First-principles data

TaVMoGa4 in I-4m2 by HSE06 hybrid DFT → formation energy -0.18 eV/atom
ordered Hf2In0.5Al0.5 in Cmmm, No. 65 by GAM → formation energy -0.18 eV/atom
Pd3FePt4 in P4/mmm, No. 123 by optB88-vdW (remark: doubtful: it includes the strain energy of another functional's geometry) → formation energy -0.10 eV/atom
Ga2B2P3Sb in R3m by DFT-LDA (remark: doubtful: it includes the strain energy of another functional's geometry) → formation energy -0.10 eV/atom
Ba2Pt4CuGe3 in P-4m2 by WC (remark: doubtful: it includes the strain energy of another functional's geometry) → formation energy -0.67 eV/atom
Sc3Pd2Ga4 in P-6, No. 174 by PET-OMAD-S (machine-learned potential) → formation energy -0.82 eV/atom
Cd5S4Te in I-4 by DFT (PBEsol) → formation energy -0.56 eV/atom
Cr2Ru3Al in P4/mmm, No. 123 by r2SCAN meta-GGA (remark: doubtful: it includes the strain energy of another functional's geometry) → formation energy -0.16 eV/atom
MoNiAg2Al6 in Amm2, No. 38 by HSE06 hybrid DFT (remark: doubtful: it includes the strain energy of another functional's geometry) → formation energy -0.13 eV/atom
Hf3NiCo2 in P-3m1 by DFT (PBEsol) → formation energy -0.40 eV/atom
ordered Mg0.25Cd0.75Se0.25Te0.75 in P3m1, No. 156 by r2SCAN meta-GGA → formation energy -0.72 eV/atom
Cu3FeS4 in I-42m by MACE-MPA-0 (machine-learned potential) → formation energy -0.28 eV/atom
lead niobate in Pmma, No. 51 by vdW-DF2 (remark: doubtful: it includes the strain energy of another functional's geometry) → formation energy -2.67 eV/atom
SrAg2Pd in Cmcm, No. 63 by r2SCAN meta-GGA → formation energy -0.34 eV/atom
Ti4Mn3Ru in Pmmm, No. 47 by MACE-MPA-0 (machine-learned potential) → formation energy -0.40 eV/atom
C2H8ClNOSn in P-1, No. 2 by rVV10 → formation energy -0.21 eV/atom
PtCu6Al7 in P2/m, No. 10 by MACE-MPA-0 (machine-learned potential) (remark: doubtful: it relaxed to a cell whose proportions differ from the given one's by over 8%) → formation energy -0.30 eV/atom
CaPbTi2O6 in P4mm, No. 99 by DFT-LDA (remark: doubtful: it includes the strain energy of another functional's geometry) → formation energy -3.06 eV/atom
La12Ga3Al in P4/mmm by DFT-LDA (remark: doubtful: it includes the strain energy of another functional's geometry) → formation energy -0.24 eV/atom
TaNb2Mo3 in I4/mmm, No. 139 by optB88-vdW (remark: doubtful: it includes the strain energy of another functional's geometry) → formation energy -0.15 eV/atom
ordered PbZnS1.5Te0.5 in R3m, No. 160 by r2SCAN meta-GGA → formation energy -0.59 eV/atom
CoRuNiSi6 in P3m1, No. 156 by r2SCAN meta-GGA → formation energy -0.36 eV/atom
Cs2Sn2O5 in C2/m, No. 12 by MACE-MPA-0 (machine-learned potential) → formation energy -1.66 eV/atom
Pt5Cu in Amm2, No. 38 by TPSS (remark: doubtful: it includes the strain energy of another functional's geometry) → formation energy 0.00 eV/atom